With PBEsol, we obtain for ordered Ga0.5Al0.5As [R3m, #160] ((0001) biaxial strain, ε = -0.8%) (remark: doubtful) a static dielectric constant ε0 of 13.5.
Calculations on RhRe [P4/mmm, #123] ([110] axis strained uniaxially by +1%) with PBE yield a density of states within about 0.2 eV of the Fermi energy of 0.964 states/eV per atom, a ⟨vF⟩ of 4.973 10⁵ m/s, an E(ε) − E(0) of 1.536 meV per atom and a uniaxial stress (tension positive) of 3.313 GPa.
Calculations on GaSc5N6 [C2/m, #12] with PBEsol (remark: doubtful) yield a static dielectric constant ε0 of 56.4.
Calculations on ε-ZrH2 with PET-OMat-S (machine-learned potential) yield a bulk elastic modulus of 131 GPa. In the lab, it shows a bulk modulus of 125 GPa.